First-principles data

Crystal	Symmetry	System	Theory	Remark	E_surf [J/m2]
NiPt	R-3m	(11-20) surface, 6.7 Å film	DFT (PBEsol)	doubtful: it includes the strain energy of another functional's geometry	2.71